Computed values

## bare TiN(100) against amorphous SiO₂ terminated by 4.1 OH per nm², initial uptake of bis(ethylbenzene)molybdenum after the inhibitor ethanol (100 Pa; a full layer wherever it stays), precursor pressure of 10 Pa
transition-state theory on rev-vdW-DF2//r²SCAN+rVV10 (no better than guessing on published processes) results
remark: this method missed its lab check on sticking probabilities; first steps on ideal surfaces, not a film's selectivity; one patch of a glass that a learned potential made; the limits are for a further step that takes 1 s or no time; the slab has a lower form; this approach missed its lab check on selectivity; uptake on SiO2 is rough; uptake on TiN(100) is rough
lower-bound estimate of the decadic logarithm of the uptake-rate ratio of TiN(100) to SiO₂ at 150 °C: -23.0
lower-bound estimate of the decadic logarithm of the uptake-rate ratio of TiN(100) to SiO₂ at 250 °C: -18.5
lower-bound estimate of the decadic logarithm of the uptake-rate ratio of TiN(100) to SiO₂ at 350 °C: -15.3
upper limit of the common logarithm of the ratio of the uptake rate on the (100) surface of TiN to that on SiO₂ at 150 °C: -20.6
upper limit of the common logarithm of the ratio of the uptake rate on the (100) surface of TiN to that on SiO₂ at 250 °C: -13.9
upper limit of the common logarithm of the ratio of the uptake rate on the (100) surface of TiN to that on SiO₂ at 350 °C: -9.3